Computed values

Calculations on orthorhombic In2ScY in Pmmm with r2SCAN meta-GGA yield a net moment of 0.0 μB per atom.